Computed values

- OH-terminated amorphous SiO2 (4.1 OH nm⁻²), O atom (in CO2; bonded to C, and to Si of the surface; accepting an H bond from O) of reacted CO2 (inserted into a surface Si-O bond), at a coverage of 0.69/nm²: r2SCAN+rVV10 (remark: one small patch, and a learned potential made the glass; the surface is metastable, as it has a lower form; other products may be lower) O-C bond distance 1.35 Å, r(O_ads–Si_surf) 1.68 Å, r(H···A) as hydrogen-bond acceptor from O–H 1.98 Å, height z (z = 0 at the top heavy atom of the adsorbate-free surface) -1.0 Å
- amorphous Si3N4 with 4.3 NH2 and 4.3 NH per nm², O atom (in C6MoO6; bonded to C; 2.2 Å above the adsorbate-free surface's top heavy atom; one of 4 alike) of reacted Mo(CO)6 (turned into C6H2MoNO6 (with NH2 from the slab, on Si)), coverage 0.86 per nm²: r2SCAN+rVV10 (remark: one small patch, and a learned potential made the glass; the surface is metastable, as it has a lower form; other products may be lower) O-C bond distance 1.15 Å
- amorphous Al2O3 with a surface fluorine density of 7.2 nm⁻², O atom (bonded to C, and to Al of the surface) of intact adsorbed acetylacetone (enol), at a coverage of 0.90/nm²: r2SCAN+rVV10 (remark: one small patch, and a learned potential made the glass; the surface is metastable, as it has a lower form) O-C bond distance 1.28 Å, r(O_ads–Al_surf) 1.81 Å, height z (z = 0 at the top heavy atom of the adsorbate-free surface) 0.2 Å
- O(2×1)/Mo(110) with threefold-hollow adsorption at θ_O = 0.5, O atom (bonded to C, and to Mo of the surface) of intact adsorbed CO2, at a coverage of 0.89/nm²: r2SCAN+rVV10 O-C bond distance 1.26 Å, r(O_ads–Mo_surf) 2.27 Å, height z (z = 0 at the top heavy atom of the adsorbate-free surface) 1.1 Å
- hydroxylated monoclinic HfO2(-111), with 2.3 terminal OH and 2.3 bridging OH per nm², O atom (in C8H8O2Ru; bonded to C, and to Hf of the surface) of the adsorbed product of the step Ru(chd)(CO)3 → Ru(chd)(CO)2* + CO (chd = 1,3-cyclohexadiene), coverage 0.76 per nm²: r2SCAN+rVV10 (remark: the product may have lower forms) O-C bond distance 1.18 Å, r(O_ads–Hf_surf) 2.41 Å, height z (z = 0 at the top heavy atom of the adsorbate-free surface) 0.8 Å